Simulation summary

h-BN (P63/mmc), Al on B's site next to B on N's site, at the measured lattice, charge +3, spin 1/2, about Cs symmetry, nucleus: B with 3 N at 1.56 to 1.57 Å and 1 Al at 2.13 Å, part of the defect and with the most spin | DD-PBE0 on HSE06 geometries | isotropic component of the boron-11 hyperfine interaction: 144 MHz | A_dip(¹¹B) (A∥ = A_iso + 2A_dip): 34.0 MHz | e²qQ/h for ¹¹B: -0.27 MHz | spin-up minus spin-down electron count in the atom's Voronoi cell: 0.495 electrons